Calculated properties

| crystal | symmetry | system | functional | substitutional energy [eV] |
|---|---|---|---|---|
| tetragonal ScHfP2 | I41/amd | molybdenum at the hafnium position (Mo_Hf), site fraction 1/8 | DFT-r2SCAN | 2.93 |
| Cd2Zn2S3Se | Fmm2 | As substituting for S (site 2 of 2), 1 in 12 | DFT-r2SCAN | 2.33 |